At the r²SCAN level, the Σ33 (714)[11-2] symmetric tilt grain boundary in fcc Al shows a smallest distance between two Al atoms of 2.51 Å. At the r²SCAN level, the Σ41 (443)[1-10] symmetric tilt grain boundary in CsCl-type RhAl (remark: a lower structure may exist) shows a smallest distance between two Al atoms of 2.46 Å, a shortest Al–Rh interatomic distance of 2.38 Å and a smallest distance between two Rh atoms of 2.67 Å. According to r²SCAN, the Σ13 (320)[001] symmetric tilt grain boundary in L12 Al3Sc (remark: a lower structure may exist) has a smallest distance between two Al atoms of 2.52 Å, a shortest Al–Sc interatomic distance of 2.75 Å and a smallest distance between two Sc atoms of 3.30 Å. According to r²SCAN, the Σ13 (320)[001] symmetric tilt grain boundary in CsCl-type RuAl (remark: may depend on the cell's size) has a smallest distance between two Al atoms of 2.63 Å, a shortest Al–Ru interatomic distance of 2.40 Å and a smallest distance between two Ru atoms of 2.57 Å. According to r²SCAN, the Σ7 (321)[-111] symmetric tilt grain boundary in CsCl-type NiAl has a smallest distance between two Al atoms of 2.64 Å, a shortest Al–Ni interatomic distance of 2.34 Å and a smallest distance between two Ni atoms of 2.56 Å. According to r²SCAN, the Σ3 (110) twist grain boundary in CsCl-type IrAl has a smallest distance between two Al atoms of 2.69 Å, a shortest Al–Ir interatomic distance of 2.53 Å and a smallest distance between two Ir atoms of 2.74 Å. At the r²SCAN level, Ru2Al3 in I4/mmm, #139 (Os2Al3-type phase, stretched in the [100] direction under uniaxial stress conditions) shows a shortest Al–Al bond length at peak stress among bonds present in the unstrained crystal of 2.72 Å, a maximum Al-Al distance at maximum stress among pairs that are neighbors at zero strain of 3.46 Å, a d_min(Ru–Al) at peak stress (neighbor pairs of the unstrained lattice) of 2.59 Å, a max. Ru-Al interatomic distance at max. stress (zero-strain neighbor list) of 2.72 Å, a shortest Ru–Ru bond length at peak stress among bonds present in the unstrained crystal of 2.98 Å and a maximum Ru-Ru distance at maximum stress among pairs that are neighbors at zero strain of 2.98 Å.